crystal & space group & system & functional & remark & result \\
\hline
CaGa2S4 & Fddd & Ni-for-Ga substitution (Ni(Ga)), Wyck. 32h, x/a = 0.12, y/b = 0.26, z/c = 0.75 & r2SCAN with HSE06 band edges & - & no. of unpaired electrons for defect charge +1 0.00; no. of unpaired electrons for defect charge -1 2; no. of unpaired electrons for defect charge -2 1 \\
Ba3Si6O9N4 & P3 & neutral vacancy on the Ba sublattice (V(Ba)), under barium-rich conditions, on the 1c site at fractional coordinates 2/3, 1/3, 0.19 & r²SCAN & - & energy of formation with atoms fixed at their unrelaxed positions 11.19 eV \\
Cu2S & P43212 & Mg on Cu's site, in the growth that favours it most & r2SCAN with HSE06 band edges & - & E_form at the VBM (q = +1) 0.53 eV; E_form at the VBM (q = 0) 2.25 eV; E_form at the VBM (q = -1) 4.44 eV \\
corundum-type Mg4Ta2O9 & P-3c1 & interstitial H & r2SCAN with HSE06 band edges & - & (-/+) thermodynamic transition level above the valence band edge 3.99 eV; (-/+) thermodynamic transition level below the conduction band edge 1.96 eV \\
Ag2GeS3 & Cmc21 & Cl-for-S substitution (Cl(S)), 8b position, fractional coordinates 0.16, 0.2, 0.39, optimal growth conditions for forming the defect & r2SCAN with HSE06 band edges & further charges may be stable & energy of defect formation with the Fermi level at the gap centre 0.46 eV \\
Zn2Te3O8 & C2/c & N on O's site, site 8f at 0.24 0.52 0.46 & HSE & - & (2+/3+) thermodynamic transition level above the valence band edge 0.80 eV; (2+/3+) thermodynamic transition level below the conduction band edge 3.95 eV \\
ScPSe3S & P-1 & interstitial H atom (H(i)) & r2SCAN+rVV10 with HSE06 band edges & - & (-/+) thermodynamic transition level above the valence band edge 1.30 eV; (-/+) thermodynamic transition level below the conduction band edge 0.70 eV \\
Ca4Rh3H12 & Im-3m & (110) surface, ending in half a plane of H over 2 H and Ca2Rh2H2 and, on the other side, ending in half a plane of H over Ca2RhH2 & r²SCAN & - & avg. surface energy γs 0.89 J m⁻²; mean tensile surface stress averaged over in-plane directions 1.3 N/m \\
AgCoO2 & P63/mmc & Ag self-interstitial (Ag(i)) & HSE & further charges may be stable & (0/+) thermodynamic transition level above the valence band edge 1.58 eV; (0/+) thermodynamic transition level below the conduction band edge 1.18 eV \\
Ca3IrO6 & P21/c & (001)-oriented surface, O-terminated, with 2 Ca beneath, from the bulk band edges & r²SCAN & - & ionization potential (IP) 4.55 eV \\
KIO4 & I41/a & vacancy on the O sublattice (V(O)) & r2SCAN with HSE06 band edges & further charges may be stable & E_ZPL (electron capture, initial charge +1) 3.20 eV; dFC (electron capture, initial charge state +1) 0.69 eV; mean phonon energy of the q → q − 1 electron-capture transition with q = +1 45 meV; lower-bound Huang-Rhys factor for capture of an electron by the defect with charge +1 15.3; classical energy barrier to non-radiative electron capture by the defect in charge state +1 2.31 eV; emission peak energy for radiative electron capture in charge state +1 2.52 eV \\
wurtzite CdSe & P63mc & F on Se's site & DD-RSH-CAM & - & (0/+) thermodynamic transition level above the valence band edge 2.09 eV; (0/+) thermodynamic transition level below the conduction band edge 0.02 eV \\
La2MgPtO6 & P21/c & - & r²SCAN & - & atomisation energy per atom including spin-orbit effects 5.92 eV atom⁻¹ \\
Sr3W2O9 & C2/c & vanadium-for-W substitution & HSE & - & (+/2+) thermodynamic transition level above the valence band edge 0.71 eV; (+/2+) thermodynamic transition level below the conduction band edge 3.59 eV; (-/+) thermodynamic transition level above the valence band edge 1.33 eV; (-/+) thermodynamic transition level below the conduction band edge 2.97 eV; (2-/-) thermodynamic transition level above the valence band edge 3.33 eV; (2-/-) thermodynamic transition level below the conduction band edge 0.96 eV \\
Bi1.467As0.533Te3 & R-3m & random solid solution & r2SCAN+rVV10 & - & mixing energy 11.8 meV per atom; ΔH_mix/[x(1 − x)] 0.151 eV per shared site; mass density 7.20 g/cm3; excess volume relative to Vegard's law 1.3 % \\
Al0.5Ti0.5B2 & P6/mmm & random solid solution & r²SCAN & - & V/N 8.5 Å³/atom \\
ZnSe2O5 & Pbcn & Al-for-Zn substitution (Al(Zn)) & r2SCAN with HSE06 band edges & - & no. of unpaired electrons for defect charge +1 0.00; no. of unpaired electrons for defect charge 0 1; no. of unpaired electrons for defect charge -1 0.00 \\
BaIn2Se4 & Fddd & F-for-Se substitution (F(Se)), Wyck. 32h, x/a = 0.0, y/b = 0.09, z/c = 0.25, allowed chemical potentials that minimize the defect's E_f & r2SCAN+rVV10 with HSE06 band edges & - & E_form at the VBM (q = +1) -0.04 eV; E_form at the VBM (q = -1) 3.43 eV \\
FeCoSn2 & P2/m & (101)-oriented surface, terminated by a half layer of Sn, with a half layer of Fe, a half layer of Sn and 2 Sn beneath & r²SCAN & - & surface formation energy 1.05 J m⁻² \\
SrZr(PO4)2 & P-1 & (010)-oriented surface, Sr-terminated, with O beneath & r²SCAN & - & half the trace of the surface stress tensor (tensile positive) -0.4 N/m \\
CuAlSeS & Cc & (010)-oriented surface, AlSeS-terminated, with Cu beneath & r²SCAN & - & surface formation energy 0.55 J m⁻² \\
Be2TeSe & I-42d & F on Se's site, in the growth that favours it most & r2SCAN with HSE06 band edges & - & E_form at the VBM (q = +1) 0.73 eV; E_form at the VBM (q = 0) 2.88 eV; E_form at the VBM (q = -1) 5.05 eV \\
Zn2GeSiP4 & I-4 & Ge vacancy & r2SCAN with HSE06 band edges & further charges may be stable & (+/2+) thermodynamic transition level above the valence band edge 0.42 eV; (+/2+) thermodynamic transition level below the conduction band edge 1.47 eV; (0/+) thermodynamic transition level above the valence band edge 0.75 eV; (0/+) thermodynamic transition level below the conduction band edge 1.14 eV; (3-/0) thermodynamic transition level above the valence band edge 1.63 eV; (3-/0) thermodynamic transition level below the conduction band edge 0.26 eV \\
Sr2CoN2 & I4/mmm & (101)-oriented surface, Sr-terminated, with N beneath & r²SCAN & - & outward shift δz of outer Sr atoms with respect to mid-slab -0.17 Å \\